crystal & symmetry & case & method & remark & E$_{surf}$ [J m-2] \\
\hline
(0001) SrZn$_2$P$_2$ surface & P-3m1, #164 & - & r²SCAN & - & 0.58 \\
BeGaAlGeN4 & I-4 & (110) surface & r²SCAN & - & 3.52 \\
Mg3Nb6O11 & P-3m1 & (01-11) surface & r²SCAN & may be polar & 1.67 \\
Ca10V6O25 & P-6 & (11-22) surface & r²SCAN & - & 0.79 \\
(201) LaNb$_3$O$_9$ surface & C2/m, #12 & - & GGA-PBEsol & - & 0.60 \\
HfGaAlGe & I-4m2 & (001) surface & r²SCAN & - & 0.93 \\
(201) YFeB$_2$ surface & Pnma, #62 & - & r²SCAN & - & 1.92 \\
Co7AlO12 & R-3 & (10-11) surface, no spin & r²SCAN & - & 1.81 \\
(111) PdGe$_2$ surface & Pa-3, #205 & - & r2SCAN+rVV10 & - & 0.72 \\
GaAlN2 & I-42d & (102) surface & r²SCAN & - & 2.28 \\
(110) Cu$_2$NiSi surface & F-43m, #216 & non-spin-polarized & r²SCAN & - & 1.50 \\
(011) LaYCdSe$_4$ surface & Imma, #74 & - & r2SCAN+rVV10 & perhaps lowered by a distortion & 0.60 \\
(101) CuMg$_2$AlTe$_4$ surface & I-4, #82 & - & r2SCAN+rVV10 & - & 0.62 \\
(111) B2 FeRh surface & Pm-3m, #221 & - & r²SCAN & - & 2.40 \\
(011) ScFeCo surface & Imma, #74 & - & r²SCAN & - & 2.17 \\
(001) ScIrZn surface & Cmcm, #63 & - & r²SCAN & - & 1.59 \\